Computed values

We ran DFT-r2SCAN on CoNi$_{2}$Ga$_{3}$ (space group P4/mmm, no. 123) (under 2 GPa) and found that its lattice constant a is 2.804 Å, its lattice constant c is 8.900 Å, its density is 9.147 g/cm³, its mean distance to the nearest neighbour is 2.471 Å, its shortest distance from Co to its first shell of neighbours is 2.464 Å and its longest distance from Co to its first shell of neighbours is 2.464 Å.
We ran DFT-r2SCAN on TaWN$_{2}$ (space group P$\bar{6}$, no. 174) and found that its lattice constant a is 5.173 Å, its lattice constant c is 5.782 Å, its density is 14.60 g/cm³ and its mean distance to the nearest neighbour is 2.058 Å.
We ran DFT-PBEsol on CdAs$_{2}$ (space group I4$_{1}$22, no. 98) (under 1.5 GPa) and found that its lattice constant a is 7.849 Å, its lattice constant c is 4.655 Å, its density is 6.074 g/cm³, its mean distance to the nearest neighbour is 2.520 Å, its shortest distance from As to its first shell of neighbours is 2.449 Å and its longest distance from As to its first shell of neighbours is 2.663 Å. In the lab, CdAs2 (I4122) at ambient pressure shows a = 7.95, c = 4.67 Å (powder, X-ray diffraction). In the lab, CdAs2 (tetragonal, I4122) at ambient pressure shows a density of 5.88 g/cm³.
We ran DFT-r2SCAN on SrMg2P2O8 (space group P-3) and found that its lattice constant a is 5.231 Å, its lattice constant c is 7.830 Å, its density is 2.919 g/cm³ and its mean distance to the nearest neighbour is 1.664 Å.
When Hf$_{3}$Al$_{2}$B$_{4}$ (space group R32, no. 155) (ε_[1$\bar{1}$00] = +1.6%, uniaxial) is calculated with DFT-r2SCAN, the lattice constant a is 6.058 Å, the lattice constant c is 10.72 Å, the density is 9.342 g/cm³, the mean distance to the nearest neighbour is 2.106 Å, the shortest distance from B to its first shell of neighbours is 1.786 Å and the longest distance from B to its first shell of neighbours is 1.798 Å.
When Nb$_{4}$Ni (space group Fmmm, no. 69) (under 12 GPa) is calculated with DFT-r2SCAN, the lattice constant a is 3.349 Å, the lattice constant b is 4.231 Å, the lattice constant c is 21.91 Å, the density is 9.206 g/cm³, the mean distance to the nearest neighbour is 2.603 Å and the shortest distance from Ni to its first shell of neighbours is 2.540 Å.
When Na$_{2}$InGaSe$_{4}$ (space group I$\bar{4}$, no. 82) (under 1 GPa) is calculated with DFT-HSE06, the lattice constant a is 6.658 Å, the lattice constant c is 10.02 Å, the density is 4.087 g/cm³, the mean distance to the nearest neighbour is 2.540 Å, the shortest distance from Ga to its first shell of neighbours is 2.402 Å and the longest distance from Ga to its first shell of neighbours is 2.402 Å.
When BeCN$_{2}$ (space group I$\bar{4}$m2, no. 119) (ε_[001] = -1%, uniaxial) is calculated with DFT-r2SCAN, the lattice constant a is 2.982 Å, the lattice constant c is 8.502 Å, the density is 2.154 g/cm³, the mean distance to the nearest neighbour is 1.352 Å, the shortest distance from C to its first shell of neighbours is 1.221 Å and the longest distance from C to its first shell of neighbours is 1.221 Å.